Simulation summary

r2SCAN+rVV10 predicts that TiNbMo (space group Fmm2) has a heat of formation of -0.02 eV/atom. HSE06 hybrid DFT predicts that Bi2Si3O9 (space group P63/m) has a heat of formation of -2.32 eV/atom. r2SCAN meta-GGA gives In₃Sn (space group C2/m) a heat of formation of 0.06 eV/atom. r2SCAN+rVV10 predicts that AgIn2AlSb2Te2 (space group P-4m2) has a heat of formation of -0.26 eV/atom. r2SCAN meta-GGA predicts that Pd₈Al (space group I4/mmm) has a heat of formation of -0.30 eV/atom. r2SCAN meta-GGA predicts that Zr8C3O2 (space group C2/m) has a heat of formation of -1.36 eV/atom. r2SCAN meta-GGA predicts that Hg₂MoO₃(SeO₃) (space group Pbcm) has a heat of formation of -1.21 eV/atom. r2SCAN meta-GGA predicts that Ge₁₅TaTe₈Se₈ (space group P1) has a heat of formation of -0.06 eV/atom. r2SCAN meta-GGA gives CsCl-type YAu a heat of formation of -0.92 eV/atom. r2SCAN+rVV10 gives Ga₂BiP (space group P4̄m2) a heat of formation of -0.14 eV/atom. r2SCAN+rVV10 predicts that ScAuSi (space group P6̄m2) has a heat of formation of -0.81 eV/atom. r2SCAN+rVV10 predicts that K2Na2OBr2 (space group I4/mmm) has a heat of formation of -1.69 eV/atom. r2SCAN meta-GGA gives MnNi₄Zn₃ (space group P4/mmm) a heat of formation of -0.25 eV/atom. r2SCAN+U gives Sr8Cu7CdF32 (space group Immm) a heat of formation of -3.11 eV/atom. r2SCAN+rVV10 gives Ba₄Ge₂O (space group P2₁/m) a heat of formation of -1.21 eV/atom. r2SCAN meta-GGA predicts that La₁₂Ni₂₃Rh₃₆Ga (space group P6̄m2) has a heat of formation of -0.38 eV/atom.